Relaxed structures from a DFT study of V at the (11-21)[1-100] symmetric tilt grain boundary in hcp Ru

They can include metastable forms and reference structures, such as a clean host or a free molecule. Learned potentials proposed many of the starting structures, and made any amorphous part.

A periodic cell (Ru159V), relaxed in r2SCAN with the first 28 atoms held:
160
Lattice="9.3673 0 0 -4.6836 8.9433 0 0 0 25.8807" pbc="T T T"
Ru 2.342 2.517 0
Ru 7.025 2.517 0
Ru 0 6.989 0
Ru 4.684 6.989 0
Ru 1.033 0.376 0.723
Ru 5.717 0.376 0.723
Ru -1.309 4.848 0.723
Ru 3.375 4.848 0.723
Ru 0.158 2.822 1.337
Ru 4.842 2.822 1.337
Ru -2.184 7.294 1.337
Ru 2.5 7.294 1.337
Ru 3.35 0.806 1.944
Ru 8.034 0.806 1.944
Ru 1.008 5.278 1.944
Ru 5.692 5.278 1.944
Ru 1.333 0.806 23.937
Ru 6.017 0.806 23.937
Ru -1.008 5.278 23.937
Ru 3.675 5.278 23.937
Ru -0.158 2.822 24.543
Ru 4.526 2.822 24.543
Ru -2.5 7.294 24.543
Ru 2.184 7.294 24.543
Ru 3.65 0.376 25.157
Ru 8.334 0.376 25.157
Ru 1.309 4.848 25.157
Ru 5.992 4.848 25.157
Ru 2.496 3.228 2.607
Ru 7.181 3.227 2.607
Ru 0.155 7.699 2.607
Ru 4.84 7.7 2.611
Ru 0.972 1.201 3.247
Ru 5.654 1.202 3.248
Ru -1.37 5.672 3.249
Ru 3.313 5.672 3.25
Ru 0.188 3.654 3.885
Ru 4.872 3.656 3.887
Ru -2.153 8.127 3.887
Ru 2.529 8.127 3.885
Ru 3.308 1.626 4.541
Ru 7.992 1.624 4.541
Ru 0.967 6.096 4.537
Ru 5.651 6.094 4.538
Ru 2.526 4.068 5.191
Ru 7.21 4.066 5.191
Ru 0.183 8.537 5.188
Ru 4.868 8.537 5.186
Ru 0.971 2.035 5.836
Ru 5.654 2.037 5.833
Ru -1.372 6.504 5.838
Ru 3.312 6.51 5.834
Ru 2.528 0.003 6.472
Ru 7.206 0.005 6.473
Ru 0.179 4.477 6.47
Ru 4.866 4.473 6.468
Ru 3.311 2.441 7.107
Ru 7.997 2.439 7.112
Ru 0.97 6.91 7.108
Ru 5.654 6.913 7.106
Ru 0.178 0.411 7.761
Ru 4.872 0.404 7.75
Ru -2.153 4.882 7.752
Ru 2.53 4.888 7.754
Ru 0.963 2.847 8.414
Ru 5.651 2.851 8.402
Ru -1.374 7.322 8.403
Ru 3.309 7.325 8.406
Ru 7.228 0.823 9.049
Ru 2.529 0.824 9.06
Ru 0.192 5.28 9.059
Ru 4.87 5.292 9.055
Ru -1.354 3.26 9.702
Ru 3.313 3.276 9.695
Ru 0.975 7.748 9.692
Ru -3.71 7.752 9.692
V 0.171 1.242 10.334
Ru 4.833 1.25 10.332
Ru -2.184 5.721 10.336
Ru 2.503 5.722 10.331
Ru 0.998 3.661 10.993
Ru 5.689 3.672 10.991
Ru -1.339 8.146 10.992
Ru 3.358 8.161 10.988
Ru 2.495 1.656 11.588
Ru 7.168 1.666 11.612
Ru 0.151 6.135 11.599
Ru 4.842 6.148 11.591
Ru -1.304 4.109 12.218
Ru 3.391 4.109 12.227
Ru -3.646 8.584 12.215
Ru 1.042 8.572 12.22
Ru -0.031 1.958 12.943
Ru 4.692 1.954 12.931
Ru -2.347 6.422 12.938
Ru 2.329 6.426 12.945
Ru 1.304 4.084 13.654
Ru 5.986 4.092 13.66
Ru -1.032 8.562 13.659
Ru 3.646 8.559 13.656
Ru 2.164 1.627 14.264
Ru 6.867 1.644 14.273
Ru -0.161 6.11 14.274
Ru 4.519 6.111 14.274
Ru 3.669 3.649 14.879
Ru -1.01 3.661 14.89
Ru -3.351 8.125 14.889
Ru 1.331 8.129 14.884
Ru -0.158 1.233 15.548
Ru -2.501 5.705 15.546
Ru 2.182 5.705 15.541
Ru 4.518 1.234 15.551
Ru 1.366 3.261 16.182
Ru 6.048 3.262 16.185
Ru -0.975 7.733 16.185
Ru 3.708 7.733 16.185
Ru 2.153 0.811 16.823
Ru 6.831 0.809 16.826
Ru -0.191 5.283 16.828
Ru 4.49 5.281 16.824
Ru -0.971 2.841 17.477
Ru 3.713 2.842 17.479
Ru -3.312 7.313 17.476
Ru 1.373 7.312 17.477
Ru -0.189 0.4 18.127
Ru 4.496 0.4 18.127
Ru -2.53 4.872 18.128
Ru 2.154 4.87 18.127
Ru 1.369 2.432 18.771
Ru 6.053 2.433 18.773
Ru -0.973 6.904 18.773
Ru 3.712 6.904 18.772
Ru -0.184 4.465 19.409
Ru 4.5 4.466 19.409
Ru -2.527 8.937 19.409
Ru 2.158 8.937 19.408
Ru -0.973 2.03 20.046
Ru 3.711 2.03 20.045
Ru -3.314 6.502 20.046
Ru 1.369 6.501 20.045
Ru 2.155 4.061 20.691
Ru 6.838 4.061 20.691
Ru -0.187 8.533 20.691
Ru 4.496 8.532 20.691
Ru 1.373 1.62 21.341
Ru 6.057 1.619 21.34
Ru -0.968 6.091 21.34
Ru 3.715 6.091 21.34
Ru -0.19 3.65 21.993
Ru 4.494 3.65 21.993
Ru -2.531 8.122 21.993
Ru 2.152 8.122 21.993
Ru 3.711 1.198 22.632
Ru 8.395 1.198 22.632
Ru 1.369 5.67 22.632
Ru 6.053 5.67 22.632
Ru 2.185 3.225 23.273
Ru 6.868 3.225 23.273
Ru -0.157 7.697 23.273
Ru 4.526 7.696 23.273

A slab (Ru159V, net moment 4 μB), relaxed in r2SCAN with the first 28 atoms held:
160
Lattice="9.3673 0 0 -4.6836 8.9433 0 0 0 37.85" pbc="T T F"
Ru 1.324 0.808 16.659
Ru 6.008 0.808 16.659
Ru -1.018 5.279 16.659
Ru 3.666 5.279 16.659
Ru -0.171 2.824 17.26
Ru 4.512 2.824 17.26
Ru -2.513 7.295 17.26
Ru 2.17 7.295 17.26
Ru 3.639 0.375 17.881
Ru 8.323 0.375 17.881
Ru 1.298 4.847 17.881
Ru 5.981 4.847 17.881
Ru 2.342 2.521 18.608
Ru 7.025 2.521 18.608
Ru 0 6.993 18.608
Ru 4.683 6.993 18.608
Ru 1.017 0.392 19.326
Ru 5.701 0.392 19.326
Ru -1.324 4.863 19.326
Ru 3.359 4.863 19.326
Ru 0.151 2.844 19.934
Ru 4.834 2.844 19.934
Ru -2.191 7.316 19.934
Ru 2.492 7.316 19.934
Ru 3.34 0.829 20.549
Ru 8.024 0.829 20.549
Ru 0.998 5.301 20.549
Ru 5.682 5.301 20.549
Ru 1.373 4.047 6.498
Ru 6.057 4.047 6.498
Ru -0.969 8.519 6.498
Ru 3.715 8.519 6.498
Ru 2.156 1.637 7.053
Ru 6.84 1.637 7.053
Ru -0.186 6.109 7.054
Ru 4.497 6.109 7.054
Ru -0.954 3.683 7.613
Ru 3.73 3.683 7.613
Ru -3.296 8.154 7.612
Ru 1.388 8.154 7.612
Ru -0.179 1.22 8.224
Ru 4.504 1.22 8.223
Ru -2.521 5.691 8.223
Ru 2.163 5.691 8.224
Ru 1.352 3.259 8.922
Ru 6.036 3.259 8.922
Ru -0.989 7.731 8.922
Ru 3.694 7.731 8.922
Ru 2.14 0.817 9.546
Ru 6.824 0.817 9.546
Ru -0.201 5.289 9.546
Ru 4.482 5.289 9.546
Ru -0.976 2.84 10.2
Ru 3.708 2.84 10.2
Ru -3.318 7.312 10.2
Ru 1.366 7.312 10.2
Ru -0.197 0.407 10.841
Ru 4.486 0.407 10.841
Ru -2.539 4.878 10.841
Ru 2.144 4.878 10.841
Ru 1.364 2.434 11.5
Ru 6.047 2.434 11.5
Ru -0.978 6.905 11.5
Ru 3.705 6.906 11.5
Ru -0.194 4.467 12.13
Ru 4.49 4.467 12.13
Ru -2.536 8.939 12.131
Ru 2.148 8.939 12.131
Ru -0.981 2.031 12.766
Ru 3.703 2.031 12.766
Ru -3.323 6.503 12.767
Ru 1.361 6.503 12.766
Ru 2.146 4.063 13.412
Ru 6.83 4.063 13.412
Ru -0.196 8.534 13.412
Ru 4.488 8.534 13.412
Ru 1.364 1.62 14.065
Ru 6.048 1.62 14.065
Ru -0.978 6.091 14.065
Ru 3.706 6.091 14.066
Ru -0.199 3.651 14.716
Ru 4.484 3.651 14.715
Ru -2.541 8.122 14.716
Ru 2.142 8.122 14.716
Ru 3.701 1.198 15.355
Ru 8.385 1.198 15.355
Ru 1.359 5.67 15.355
Ru 6.043 5.67 15.355
Ru 2.178 3.227 15.995
Ru 6.861 3.226 15.995
Ru -0.164 7.698 15.995
Ru 4.519 7.698 15.996
Ru 2.489 3.248 21.212
Ru 7.174 3.247 21.212
Ru 0.148 7.719 21.211
Ru 4.832 7.72 21.215
Ru 0.962 1.221 21.85
Ru 5.646 1.221 21.849
Ru -1.38 5.692 21.849
Ru 3.304 5.692 21.85
Ru 0.176 3.671 22.486
Ru 4.861 3.672 22.486
Ru -2.165 8.143 22.488
Ru 2.519 8.143 22.486
Ru 3.299 1.641 23.143
Ru 7.981 1.64 23.144
Ru 0.957 6.111 23.139
Ru 5.64 6.11 23.14
Ru 2.518 4.082 23.79
Ru 7.201 4.08 23.789
Ru 0.174 8.551 23.786
Ru 4.86 8.553 23.791
Ru 0.96 2.053 24.437
Ru 5.641 2.053 24.433
Ru -1.384 6.521 24.438
Ru 3.299 6.525 24.434
Ru 2.519 0.02 25.078
Ru 7.194 0.022 25.079
Ru 0.17 4.495 25.076
Ru 4.855 4.491 25.074
Ru 3.297 2.454 25.716
Ru 7.986 2.454 25.719
Ru 0.958 6.925 25.714
Ru 5.645 6.928 25.713
Ru 4.861 0.416 26.347
Ru -2.162 4.896 26.348
Ru 0.167 0.422 26.354
Ru 2.519 4.899 26.351
Ru 0.951 2.86 27.023
Ru 5.639 2.867 27.005
Ru -1.387 7.335 27.008
Ru 3.296 7.342 27.009
Ru 7.212 0.83 27.648
Ru 4.859 5.3 27.648
Ru 2.523 0.833 27.663
Ru 0.178 5.29 27.652
Ru -1.381 3.263 28.306
Ru 3.294 3.277 28.3
Ru 0.96 7.749 28.303
Ru -3.741 7.763 28.305
V 0.163 1.245 28.92
Ru 4.85 1.248 28.922
Ru -2.18 5.723 28.923
Ru 2.514 5.713 28.923
Ru 0.963 3.68 29.625
Ru 5.656 3.69 29.614
Ru -1.357 8.145 29.618
Ru 3.316 8.146 29.613
Ru 2.539 1.667 30.226
Ru 7.234 1.675 30.25
Ru 0.206 6.147 30.236
Ru 4.881 6.159 30.219
Ru -1.385 4.117 30.778
Ru 3.315 4.091 30.795
Ru -3.698 8.569 30.773
Ru 0.973 8.569 30.793
Ru 0.147 1.975 31.273
Ru 4.874 2.047 31.336
Ru -2.163 6.508 31.359
Ru 2.511 6.487 31.352

A slab (Ru159V, net moment 3.2 μB), relaxed in r2SCAN with the first 28 atoms held:
160
Lattice="9.3673 0 0 -4.6836 8.9433 0 0 0 37.85" pbc="T T F"
Ru 1.324 0.808 16.659
Ru 6.008 0.808 16.659
Ru -1.018 5.279 16.659
Ru 3.666 5.279 16.659
Ru -0.171 2.824 17.26
Ru 4.512 2.824 17.26
Ru -2.513 7.295 17.26
Ru 2.17 7.295 17.26
Ru 3.639 0.375 17.881
Ru 8.323 0.375 17.881
Ru 1.298 4.847 17.881
Ru 5.981 4.847 17.881
Ru 2.342 2.521 18.608
Ru 7.025 2.521 18.608
Ru 0 6.993 18.608
Ru 4.683 6.993 18.608
Ru 1.017 0.392 19.326
Ru 5.701 0.392 19.326
Ru -1.324 4.863 19.326
Ru 3.359 4.863 19.326
Ru 0.151 2.844 19.934
Ru 4.834 2.844 19.934
Ru -2.191 7.316 19.934
Ru 2.492 7.316 19.934
Ru 3.34 0.829 20.549
Ru 8.024 0.829 20.549
Ru 0.998 5.301 20.549
Ru 5.682 5.301 20.549
Ru 1.374 4.048 6.498
Ru 6.057 4.047 6.498
Ru -0.969 8.519 6.498
Ru 3.715 8.519 6.498
Ru 2.156 1.637 7.053
Ru 6.84 1.637 7.053
Ru -0.186 6.109 7.053
Ru 4.498 6.109 7.053
Ru -0.954 3.683 7.613
Ru 3.73 3.683 7.612
Ru -3.296 8.154 7.612
Ru 1.388 8.154 7.612
Ru -0.179 1.22 8.223
Ru 4.504 1.22 8.223
Ru -2.521 5.691 8.223
Ru 2.163 5.691 8.224
Ru 1.352 3.259 8.922
Ru 6.036 3.259 8.922
Ru -0.989 7.731 8.922
Ru 3.694 7.731 8.922
Ru 2.14 0.817 9.546
Ru 6.824 0.817 9.546
Ru -0.201 5.289 9.546
Ru 4.482 5.289 9.546
Ru -0.976 2.84 10.2
Ru 3.708 2.84 10.2
Ru -3.318 7.312 10.2
Ru 1.366 7.312 10.2
Ru -0.197 0.406 10.841
Ru 4.486 0.407 10.841
Ru -2.539 4.878 10.841
Ru 2.144 4.878 10.84
Ru 1.364 2.434 11.5
Ru 6.047 2.434 11.5
Ru -0.978 6.905 11.5
Ru 3.705 6.906 11.5
Ru -0.194 4.467 12.13
Ru 4.49 4.467 12.13
Ru -2.536 8.939 12.13
Ru 2.148 8.939 12.13
Ru -0.981 2.031 12.766
Ru 3.703 2.031 12.767
Ru -3.322 6.503 12.766
Ru 1.361 6.503 12.766
Ru 2.146 4.063 13.412
Ru 6.829 4.063 13.412
Ru -0.196 8.534 13.412
Ru 4.488 8.534 13.412
Ru 1.364 1.62 14.065
Ru 6.048 1.62 14.065
Ru -0.978 6.091 14.065
Ru 3.706 6.091 14.065
Ru -0.199 3.651 14.716
Ru 4.484 3.651 14.716
Ru -2.541 8.122 14.716
Ru 2.142 8.122 14.716
Ru 3.701 1.198 15.354
Ru 8.385 1.198 15.355
Ru 1.359 5.67 15.355
Ru 6.043 5.67 15.354
Ru 2.177 3.227 15.995
Ru 6.861 3.227 15.995
Ru -0.164 7.698 15.995
Ru 4.519 7.698 15.995
Ru 2.49 3.248 21.213
Ru 7.173 3.248 21.212
Ru 0.148 7.72 21.212
Ru 4.832 7.72 21.213
Ru 5.646 1.221 21.849
Ru 0.96 1.223 21.854
Ru -1.38 5.693 21.85
Ru 3.304 5.692 21.85
Ru 0.176 3.672 22.485
Ru 4.861 3.672 22.485
Ru -2.165 8.143 22.488
Ru 2.519 8.143 22.487
Ru 3.299 1.64 23.14
Ru 7.981 1.639 23.141
Ru 0.957 6.111 23.141
Ru 5.641 6.112 23.142
Ru 2.518 4.082 23.789
Ru 7.201 4.082 23.79
Ru 0.176 8.554 23.787
Ru 4.859 8.551 23.788
Ru 0.957 2.051 24.431
Ru 5.642 2.053 24.434
Ru -1.383 6.525 24.436
Ru 3.3 6.524 24.439
Ru 2.515 0.021 25.074
Ru 7.198 0.017 25.079
Ru 0.171 4.49 25.077
Ru 4.856 4.494 25.078
Ru 3.302 2.457 25.715
Ru 7.98 2.454 25.716
Ru 0.961 6.931 25.713
Ru 5.641 6.927 25.719
Ru 0.176 0.425 26.352
Ru 4.86 0.422 26.352
Ru -2.163 4.894 26.351
Ru 2.516 4.891 26.355
Ru 0.965 2.865 27.003
Ru 5.637 2.863 27.012
Ru -1.387 7.345 27.011
Ru 3.297 7.341 27.007
Ru 2.523 0.831 27.647
Ru 4.858 5.3 27.649
Ru 7.206 0.828 27.651
Ru 0.178 5.303 27.652
Ru -1.386 3.28 28.308
Ru 3.273 3.272 28.301
Ru -3.73 7.749 28.311
Ru 0.953 7.737 28.306
Ru 4.851 1.249 28.924
Ru 0.162 1.27 28.926
Ru -2.182 5.717 28.925
Ru 2.504 5.719 28.93
Ru 5.648 3.68 29.622
Ru -1.373 8.146 29.621
Ru 3.316 8.153 29.636
V 0.951 3.674 29.67
Ru 2.544 1.643 30.234
Ru 7.229 1.672 30.225
Ru 0.201 6.139 30.231
Ru 4.885 6.145 30.238
Ru -1.354 4.068 30.796
Ru 3.289 4.076 30.794
Ru -3.728 8.617 30.785
Ru 0.975 8.582 30.789
Ru 0.265 2.175 31.337
Ru -2.178 6.482 31.348
Ru 2.508 6.497 31.346
Ru 4.864 2.037 31.36

A slab (Ru159V, net moment 3 μB), relaxed in r2SCAN with the first 28 atoms held:
160
Lattice="9.3673 0 0 -4.6836 8.9433 0 0 0 37.85" pbc="T T F"
Ru 1.324 0.808 16.659
Ru 6.008 0.808 16.659
Ru -1.018 5.279 16.659
Ru 3.666 5.279 16.659
Ru -0.171 2.824 17.26
Ru 4.512 2.824 17.26
Ru -2.513 7.295 17.26
Ru 2.17 7.295 17.26
Ru 3.639 0.375 17.881
Ru 8.323 0.375 17.881
Ru 1.298 4.847 17.881
Ru 5.981 4.847 17.881
Ru 2.342 2.521 18.608
Ru 7.025 2.521 18.608
Ru 0 6.993 18.608
Ru 4.683 6.993 18.608
Ru 1.017 0.392 19.326
Ru 5.701 0.392 19.326
Ru -1.324 4.863 19.326
Ru 3.359 4.863 19.326
Ru 0.151 2.844 19.934
Ru 4.834 2.844 19.934
Ru -2.191 7.316 19.934
Ru 2.492 7.316 19.934
Ru 3.34 0.829 20.549
Ru 8.024 0.829 20.549
Ru 0.998 5.301 20.549
Ru 5.682 5.301 20.549
Ru 1.373 4.048 6.498
Ru 6.057 4.047 6.498
Ru -0.969 8.519 6.498
Ru 3.715 8.519 6.498
Ru 2.156 1.637 7.053
Ru 6.84 1.637 7.053
Ru -0.186 6.109 7.054
Ru 4.497 6.109 7.054
Ru -0.954 3.683 7.613
Ru 3.73 3.683 7.613
Ru -3.296 8.154 7.612
Ru 1.388 8.154 7.613
Ru -0.179 1.22 8.224
Ru 4.504 1.22 8.223
Ru -2.521 5.691 8.223
Ru 2.163 5.691 8.224
Ru 1.352 3.259 8.922
Ru 6.036 3.259 8.922
Ru -0.989 7.731 8.922
Ru 3.694 7.731 8.922
Ru 2.14 0.817 9.546
Ru 6.824 0.817 9.546
Ru -0.202 5.289 9.546
Ru 4.482 5.289 9.546
Ru -0.976 2.84 10.2
Ru 3.708 2.84 10.2
Ru -3.318 7.312 10.2
Ru 1.366 7.312 10.2
Ru -0.197 0.406 10.841
Ru 4.486 0.406 10.841
Ru -2.539 4.878 10.841
Ru 2.144 4.878 10.841
Ru 1.363 2.434 11.5
Ru 6.047 2.434 11.5
Ru -0.978 6.905 11.5
Ru 3.705 6.905 11.5
Ru -0.194 4.467 12.13
Ru 4.49 4.467 12.13
Ru -2.536 8.939 12.13
Ru 2.148 8.939 12.13
Ru -0.981 2.031 12.766
Ru 3.703 2.031 12.766
Ru -3.323 6.503 12.767
Ru 1.361 6.503 12.766
Ru 2.146 4.063 13.412
Ru 6.83 4.063 13.412
Ru -0.196 8.534 13.412
Ru 4.487 8.534 13.412
Ru 1.364 1.619 14.065
Ru 6.048 1.619 14.065
Ru -0.978 6.091 14.065
Ru 3.706 6.091 14.066
Ru -0.199 3.651 14.716
Ru 4.484 3.651 14.715
Ru -2.541 8.122 14.716
Ru 2.142 8.122 14.716
Ru 3.701 1.198 15.355
Ru 8.385 1.198 15.355
Ru 1.359 5.67 15.355
Ru 6.043 5.67 15.355
Ru 2.177 3.227 15.995
Ru 6.861 3.226 15.995
Ru -0.164 7.698 15.995
Ru 4.519 7.698 15.995
Ru 2.49 3.247 21.212
Ru 7.174 3.248 21.212
Ru 0.148 7.72 21.212
Ru 4.831 7.718 21.211
Ru 5.646 1.221 21.849
Ru 3.304 5.693 21.85
Ru 0.961 1.221 21.85
Ru -1.381 5.694 21.85
Ru 0.177 3.672 22.487
Ru 4.861 3.67 22.486
Ru -2.165 8.144 22.487
Ru 2.52 8.144 22.487
Ru 3.299 1.641 23.142
Ru 7.981 1.641 23.142
Ru 0.958 6.111 23.141
Ru 5.64 6.112 23.141
Ru 2.518 4.082 23.79
Ru 7.201 4.08 23.789
Ru 0.175 8.552 23.787
Ru 4.861 8.555 23.794
Ru 0.961 2.055 24.433
Ru 5.639 2.053 24.434
Ru -1.384 6.524 24.435
Ru 3.299 6.522 24.437
Ru 2.514 0.021 25.077
Ru 7.194 0.019 25.075
Ru 0.172 4.491 25.075
Ru 4.855 4.493 25.077
Ru 3.299 2.456 25.719
Ru 7.984 2.454 25.715
Ru 0.957 6.928 25.714
Ru 5.645 6.923 25.716
Ru 0.175 0.416 26.334
Ru 4.863 0.421 26.349
Ru -2.164 4.891 26.353
Ru 2.518 4.897 26.354
Ru 0.956 2.87 27.007
Ru 5.638 2.867 27.008
Ru -1.384 7.33 27.012
Ru 3.297 7.341 27.008
Ru 7.197 0.829 27.645
Ru 2.521 0.833 27.66
Ru 0.177 5.309 27.655
Ru 4.858 5.302 27.651
Ru -1.389 3.278 28.306
Ru 3.292 3.285 28.308
Ru 0.951 7.746 28.309
Ru -3.732 7.755 28.301
Ru 4.828 1.242 28.916
Ru 0.165 1.251 28.907
Ru -2.173 5.723 28.922
Ru 2.504 5.73 28.929
Ru 5.656 3.69 29.623
Ru -1.364 8.143 29.633
Ru 3.326 8.153 29.634
Ru 0.959 3.644 29.667
Ru 2.584 1.685 30.242
Ru 7.225 1.667 30.233
Ru 0.208 6.135 30.243
Ru 4.889 6.137 30.245
Ru -1.356 4.106 30.784
Ru 3.311 4.104 30.794
Ru -3.697 8.563 30.79
Ru 0.968 8.565 30.799
V 0.036 1.914 31.232
Ru 4.883 2.042 31.36
Ru -2.17 6.503 31.36
Ru 2.531 6.52 31.361

A slab (Ru159V, net moment 2.7 μB), relaxed in r2SCAN with the first 28 atoms held:
160
Lattice="9.3673 0 0 -4.6836 8.9433 0 0 0 37.85" pbc="T T F"
Ru 1.324 0.808 16.659
Ru 6.008 0.808 16.659
Ru -1.018 5.279 16.659
Ru 3.666 5.279 16.659
Ru -0.171 2.824 17.26
Ru 4.512 2.824 17.26
Ru -2.513 7.295 17.26
Ru 2.17 7.295 17.26
Ru 3.639 0.375 17.881
Ru 8.323 0.375 17.881
Ru 1.298 4.847 17.881
Ru 5.981 4.847 17.881
Ru 2.342 2.521 18.608
Ru 7.025 2.521 18.608
Ru 0 6.993 18.608
Ru 4.683 6.993 18.608
Ru 1.017 0.392 19.326
Ru 5.701 0.392 19.326
Ru -1.324 4.863 19.326
Ru 3.359 4.863 19.326
Ru 0.151 2.844 19.934
Ru 4.834 2.844 19.934
Ru -2.191 7.316 19.934
Ru 2.492 7.316 19.934
Ru 3.34 0.829 20.549
Ru 8.024 0.829 20.549
Ru 0.998 5.301 20.549
Ru 5.682 5.301 20.549
Ru 1.373 4.047 6.498
Ru 6.057 4.047 6.498
Ru -0.969 8.519 6.498
Ru 3.715 8.519 6.498
Ru 2.156 1.637 7.053
Ru 6.84 1.637 7.053
Ru -0.186 6.109 7.053
Ru 4.498 6.109 7.053
Ru -0.954 3.683 7.613
Ru 3.73 3.683 7.613
Ru -3.296 8.154 7.612
Ru 1.388 8.154 7.613
Ru -0.179 1.22 8.223
Ru 4.504 1.22 8.223
Ru -2.521 5.691 8.223
Ru 2.163 5.691 8.223
Ru 1.352 3.259 8.922
Ru 6.036 3.259 8.922
Ru -0.989 7.731 8.922
Ru 3.694 7.731 8.922
Ru 2.14 0.817 9.546
Ru 6.824 0.817 9.546
Ru -0.202 5.289 9.546
Ru 4.482 5.289 9.546
Ru -0.976 2.84 10.2
Ru 3.708 2.84 10.2
Ru -3.318 7.312 10.2
Ru 1.366 7.312 10.2
Ru -0.197 0.406 10.841
Ru 4.486 0.406 10.841
Ru -2.539 4.878 10.841
Ru 2.144 4.878 10.841
Ru 1.363 2.434 11.5
Ru 6.047 2.434 11.5
Ru -0.978 6.905 11.5
Ru 3.705 6.905 11.5
Ru -0.194 4.467 12.13
Ru 4.49 4.467 12.13
Ru -2.536 8.939 12.13
Ru 2.148 8.939 12.13
Ru -0.981 2.031 12.766
Ru 3.703 2.031 12.766
Ru -3.322 6.503 12.767
Ru 1.361 6.503 12.766
Ru 2.146 4.063 13.412
Ru 6.83 4.063 13.412
Ru -0.196 8.534 13.412
Ru 4.488 8.534 13.412
Ru 1.364 1.619 14.065
Ru 6.048 1.619 14.065
Ru -0.978 6.091 14.065
Ru 3.706 6.091 14.066
Ru -0.2 3.651 14.715
Ru 4.484 3.651 14.716
Ru -2.541 8.122 14.716
Ru 2.142 8.122 14.716
Ru 3.701 1.198 15.355
Ru 8.384 1.198 15.355
Ru 1.359 5.67 15.355
Ru 6.043 5.67 15.354
Ru 2.178 3.226 15.995
Ru 6.861 3.226 15.995
Ru -0.164 7.698 15.995
Ru 4.519 7.698 15.995
Ru 2.49 3.248 21.213
Ru 7.174 3.247 21.212
Ru 0.148 7.719 21.212
Ru 4.832 7.72 21.212
Ru 5.645 1.222 21.85
Ru 0.962 1.222 21.851
Ru -1.38 5.694 21.85
Ru 3.303 5.693 21.85
Ru 0.177 3.671 22.487
Ru 4.861 3.673 22.488
Ru -2.163 8.145 22.491
Ru 2.519 8.143 22.485
Ru 3.3 1.641 23.14
Ru 7.981 1.64 23.142
Ru 0.957 6.111 23.142
Ru 5.64 6.111 23.143
Ru 2.517 4.08 23.789
Ru 7.2 4.082 23.79
Ru 0.176 8.554 23.788
Ru 4.858 8.552 23.787
Ru 0.957 2.053 24.435
Ru 5.64 2.054 24.437
Ru -1.383 6.52 24.436
Ru 3.299 6.527 24.432
Ru 2.516 0.016 25.068
Ru 7.196 0.021 25.075
Ru 0.172 4.492 25.077
Ru 4.855 4.494 25.077
Ru 3.301 2.456 25.718
Ru 7.984 2.457 25.715
Ru 0.957 6.923 25.719
Ru 5.642 6.929 25.714
Ru 4.862 0.422 26.35
Ru 0.175 0.424 26.35
Ru -2.163 4.893 26.355
Ru 2.514 4.9 26.352
Ru 0.955 2.865 27.011
Ru 5.641 2.873 27.006
Ru -1.384 7.342 27.011
Ru 3.297 7.334 27.011
Ru 2.503 0.833 27.64
Ru 7.205 0.826 27.656
Ru 0.178 5.299 27.654
Ru 4.864 5.318 27.655
Ru -1.393 3.281 28.308
Ru 3.289 3.263 28.313
Ru -3.73 7.748 28.298
Ru 0.951 7.75 28.303
Ru 0.162 1.248 28.91
Ru 4.869 1.255 28.916
Ru -2.186 5.712 28.932
Ru 2.507 5.71 28.933
Ru 0.986 3.671 29.635
Ru 5.648 3.665 29.637
Ru -1.382 8.188 29.632
Ru 3.309 8.155 29.621
V 2.594 1.669 30.213
Ru 7.243 1.677 30.241
Ru 0.19 6.144 30.238
Ru 4.889 6.156 30.227
Ru -1.37 4.107 30.791
Ru 3.329 4.093 30.799
Ru -3.715 8.588 30.797
Ru 0.96 8.556 30.791
Ru 4.732 2.004 31.343
Ru 0.221 1.982 31.358
Ru -2.151 6.539 31.351
Ru 2.518 6.522 31.354
